{"formula": "ZrRu2Si", "sg": "Fm-3m, No. 225", "case": "under 6 GPa pressure", "xc": "DFT (r2SCAN)", "atomic volume [Å^3/atom]": 14.4}
{"formula": "L12 PtNi3", "sg": "Pm-3m", "case": "+2% biaxial strain in the (110) plane", "xc": "DFT (r2SCAN)", "atomic volume [Å^3/atom]": 12.2}
{"formula": "NbMoPd", "sg": "P4/nmm", "case": "-1% biaxial strain in the (001) plane", "xc": "TM", "atomic volume [Å^3/atom]": 15.9}
{"formula": "Ge5C3", "sg": "Cm", "case": "+2% biaxial strain in the (001) plane", "xc": "PET-OMat-S (machine-learned potential)", "atomic volume [Å^3/atom]": 15.2}
{"formula": "CsAgC2", "sg": "P4/mmm, No. 123", "xc": "DFT (LDA)", "atomic volume [Å^3/atom]": 27.7}
{"formula": "Ta2PdSi2", "sg": "Immm", "xc": "DFT (r2SCAN)", "atomic volume [Å^3/atom]": 15.0}
{"formula": "W2C", "sg": "Pnnm", "xc": "optB88-vdW", "atomic volume [Å^3/atom]": 12.6}
{"formula": "Mg2Rh3In", "sg": "Cmmm, No. 65", "case": "-2.25% strain applied along the [100] axis", "xc": "DFT (r2SCAN)", "atomic volume [Å^3/atom]": 15.2}